With LAK ΔSCF on r2SCAN geometries, we obtain for a Ga atom (neighbours O at 1.83, 1.84, 1.85 and 1.87 Å; nearest metal Zn at 3.01 Å; 2.47 Å from the defect) at interstitial H (charge +1; as a hydroxyl; nearest metals Ga at 2.5 Å, In at 2.7 Å, Zn at 3.0 Å, In at 3.2 Å and Ga at 3.6 Å) in amorphous InGaZnO₄ quenched at 270 K/ps (remark: not checked against measurements; a learned potential made the glass; without the cell's charged background, about 0.2 eV higher per unit of positive charge) a core-level Ga 2p binding-energy shift (relative to its element's mean in the defect-free film) of 0.26 eV.